Simulation summary

Zr2AsTe2 [R-3m] by r2SCAN → energy of formation -1.2 eV/atom
BaHfS3 [Pnma] by r²SCAN+rVV10 → energy of formation -2.2 eV/atom